Within r2SCAN+rVV10, a lone Mn ad-atom directly on NiAl(110), with no layer in between is found to have a closest Ni separation at the energetically most favourable adsorption site of 2.40 Å, an elevation above the unadsorbed surface's outermost atom at the energetically lowest site of 1.78 Å, a Bader charge at the most stable site of 0.44 e and an absolute Hirshfeld spin moment of the adatom at its most stable site of 4.61 Bohr magnetons.

a single Rh atom adsorbed at an A-type, square-microfaceted step of Ni(111) was studied in RPBE, where its dNN(Ni) at the step foot equals 2.46 Å, its adatom Bader charge at the step's foot equals -0.18 e and its absolute Hirshfeld spin moment at the foot of the step equals 1.09 Bohr magnetons.